thortveitite-type Y2Si2O7, silver atom occupying an yttrium lattice site, 16.7% Ag substitution / hybrid DFT (HSE06) / lattice constant a: 6.815 Å / b-axis lattice constant: 8.935 Å / lattice constant c: 4.733 Å / average bond length at the dopant site (6 nearest neighbors): 2.198 Å / change in average atomic volume: -1.420 %
GdB4 in P4/mbm, no. 127, gallium atom occupying a boron lattice site (site 3 of 3), 1 out of 32 / DFT (PBEsol) / lattice constant a: 7.171 Å / lattice constant c: 4.047 Å / average bond length at the dopant site (5 nearest neighbors): 2.050 Å / change in average atomic volume: 3.178 %
Sn3SeTe2 in P-3m1, no. 164, arsenic atom occupying a selenium lattice site, 1 out of 4 / DFT (r2SCAN) / lattice constant a: 4.394 Å / lattice constant c: 10.80 Å / average bond length at the dopant site (6 nearest neighbors): 2.945 Å / change in average atomic volume: -1.308 %
ZnSiO3 in R32, no. 155 / DFT (r2SCAN) / lattice constant a: 4.909 Å / lattice constant c: 12.75 Å
TiTaNi2Al4 in Pmm2, no. 25 / DFT (r2SCAN) / lattice constant a: 2.940 Å / b-axis lattice constant: 4.321 Å / lattice constant c: 8.994 Å / D_calc: 6.600 g/cm^3 / nearest-neighbor distance averaged over all atoms: 2.531 Å / mean separation ⟨d⟩ between aluminum and its 12 closest neighbors: 2.768 Å
AgIn5Te8 in P-42m, As substituting for Te (next to 3 In), 1 in 16 / DFT (r2SCAN) / lattice constant a: 6.201 Å / lattice constant c: 12.86 Å / average bond length at the dopant site (3 nearest neighbors): 2.625 Å / change in average atomic volume: -1.929 %
WRhPt in I4mm, no. 107 / DFT (r2SCAN) / lattice constant a: 2.771 Å / lattice constant c: 11.68 Å / D_calc: 17.85 g/cm^3 / nearest-neighbor distance averaged over all atoms: 2.695 Å / minimum interatomic distance: 2.664 Å
Sn3PtS4Se4 in P3m1, Al substituting for Sn (site 1 of 3), 1 in 9 / r²SCAN+rVV10 / lattice constant a: 3.696 Å / lattice constant c: 23.07 Å / average bond length at the dopant site (6 nearest neighbors): 2.565 Å / change in average atomic volume: -2.513 %
scheelite-type SrMoO4, scandium atom occupying a molybdenum lattice site, 1 out of 4 / DFT (r2SCAN) / lattice constant a: 5.478 Å / lattice constant c: 11.97 Å / average bond length at the dopant site (4 nearest neighbors): 1.995 Å / change in average atomic volume: 2.003 %
Pt3SnSeS7 in P1, Cl substituting for S (site 2 of 7), 1 in 28 / r²SCAN+D3(BJ) / lattice constant a: 3.599 Å / b-axis lattice constant: 6.214 Å / lattice constant c: 11.43 Å / average bond length at the dopant site (3 nearest neighbors): 2.540 Å / change in average atomic volume: 0.496 %
LaPtI, tellurium atom occupying an iodine lattice site in a sheet, 1 out of 8 / DFT (r2SCAN) / lattice constant a: 4.483 Å / separation of the outermost nuclei along the surface normal: 8.057 Å / average bond length at the dopant site (3 nearest neighbors): 3.161 Å / ΔA_atom/A_atom: 2.830 %
K3TaSeTe3 in R3m / DFT (r2SCAN) / lattice constant a: 12.21 Å / lattice constant c: 7.080 Å
Au7InSn2Sb2 in Fmmm, no. 69, zinc atom occupying a gold lattice site (6-fold site), 1 out of 14 / DFT (r2SCAN) / lattice constant a: 5.826 Å / b-axis lattice constant: 5.829 Å / lattice constant c: 32.51 Å / average bond length at the dopant site (6 nearest neighbors): 2.829 Å / change in average atomic volume: -0.392 %
L12 VIr3, sodium atom occupying a vanadium lattice site, 1 out of 8 / DFT (r2SCAN) / lattice constant a: 3.817 Å / average bond length at the dopant site (12 nearest neighbors): 2.759 Å / change in average atomic volume: 0.619 %
TaWS3Se in P1, no. 1, niobium atom occupying a tantalum lattice site (next to 6 S), 1 out of 4 / r²SCAN+D3(BJ) / lattice constant a: 3.283 Å / b-axis lattice constant: 5.696 Å / lattice constant c: 12.81 Å / average bond length at the dopant site (6 nearest neighbors): 2.463 Å / change in average atomic volume: 0.099 %
TaPt5, (110)-oriented slab, around 14 Å thick, {311} surface in the parent cubic setting / DFT (PBEsol) / lattice constant a: 4.864 Å / b-axis lattice constant: 5.589 Å / nearest-neighbor distance averaged over all atoms: 2.690 Å / separation of the outermost nuclei along the surface normal: 12.76 Å
In3BiTe4 in I4/mmm, no. 139 / DFT (r2SCAN) / lattice constant a: 6.307 Å / lattice constant c: 12.74 Å / D_calc: 6.969 g/cm^3 / nearest-neighbor distance averaged over all atoms: 3.153 Å / minimum interatomic distance: 3.153 Å
CrMnIrSi in F-43m, As substituting for Si, 1 in 8 / DFT (r2SCAN) / lattice constant a: 6.067 Å / average bond length at the dopant site (8 nearest neighbors): 2.658 Å / change in average atomic volume: 1.087 %
Ta3Mo5C4N4 in Cm / DFT (r2SCAN) / lattice constant a: 10.09 Å / b-axis lattice constant: 5.862 Å / lattice constant c: 5.722 Å
PdAu2Cu2Zn2 in C2/m / DFT (r2SCAN) / lattice constant a: 8.537 Å / b-axis lattice constant: 3.723 Å / lattice constant c: 6.400 Å
SrY2F8 in P4/mmm, no. 123 / hybrid DFT (HSE06) / lattice constant a: 5.393 Å / lattice constant c: 5.875 Å
TaNb2 in Cmmm / DFT (r2SCAN) / lattice constant a: 4.673 Å / b-axis lattice constant: 14.01 Å / lattice constant c: 3.306 Å / D_calc: 11.25 g/cm^3 / nearest-neighbor distance averaged over all atoms: 2.848 Å / minimum interatomic distance: 2.838 Å
BaMnCoP2 in I-4m2, no. 119 / DFT (r2SCAN) / lattice constant a: 3.802 Å / lattice constant c: 12.41 Å / D_calc: 5.798 g/cm^3 / nearest-neighbor distance averaged over all atoms: 2.429 Å / mean separation ⟨d⟩ between cobalt and its 4 closest neighbors: 2.198 Å
Y4Zn3In in R-3m, no. 166, aluminum atom occupying an indium lattice site, 1 out of 4 / DFT (r2SCAN) / lattice constant a: 5.100 Å / lattice constant c: 25.02 Å / average bond length at the dopant site (14 nearest neighbors): 3.325 Å / change in average atomic volume: -0.859 %
SrPt3P in C2/m, no. 12, potassium atom occupying a strontium lattice site, 1 out of 6 / DFT (r2SCAN) / lattice constant a: 8.293 Å / b-axis lattice constant: 8.280 Å / lattice constant c: 5.385 Å
Rh2PtAl in I-4m2, Pb substituting for Al, 1 in 8 / DFT (r2SCAN) / lattice constant a: 3.888 Å / lattice constant c: 7.594 Å / average bond length at the dopant site (12 nearest neighbors): 2.815 Å / change in average atomic volume: 2.037 %
Sc2NO in R-3m, Lu substituting for Sc, 1 in 26 / DFT (r2SCAN) / lattice constant a: 3.163 Å / lattice constant c: 15.58 Å / average bond length at the dopant site (6 nearest neighbors): 2.278 Å / change in average atomic volume: 0.666 %
CdHg2SeTe2 in Cmc21, no. 36 / DFT (r2SCAN) / lattice constant a: 13.63 Å / b-axis lattice constant: 7.857 Å / lattice constant c: 7.454 Å / D_calc: 7.055 g/cm^3 / nearest-neighbor distance averaged over all atoms: 2.730 Å / minimum interatomic distance: 2.660 Å
ZrRhGa in P-62m, no. 189, scandium atom occupying a zirconium lattice site, 16.7% Sc substitution / DFT (r2SCAN) (remark: doubtful: the cell's symmetry or starting geometry may have kept it from a lower structure) / lattice constant a: 7.168 Å / lattice constant c: 3.414 Å / average bond length at the dopant site (13 nearest neighbors): 2.992 Å / change in average atomic volume: 0.093 %
GaB4As5 in Cm, no. 8, silicon atom occupying a gallium lattice site, 1 out of 5 / DFT (r2SCAN) / lattice constant a: 6.052 Å / b-axis lattice constant: 17.64 Å / lattice constant c: 3.477 Å / average bond length at the dopant site (4 nearest neighbors): 2.333 Å / change in average atomic volume: -0.436 %
Sr3CuPtO6 in C2/c, no. 15, niobium atom occupying a platinum lattice site, 1 out of 4 / DFT (r2SCAN) (remark: not the ground state) / lattice constant a: 9.337 Å / b-axis lattice constant: 9.768 Å / lattice constant c: 6.732 Å / average bond length at the dopant site (6 nearest neighbors): 1.999 Å / change in average atomic volume: 0.812 %
MgZn2O3 in P-3m1, no. 164 / hybrid DFT (HSE06) / lattice constant a: 3.008 Å / lattice constant c: 7.351 Å / D_calc: 5.854 g/cm^3 / nearest-neighbor distance averaged over all atoms: 2.118 Å / minimum interatomic distance: 2.103 Å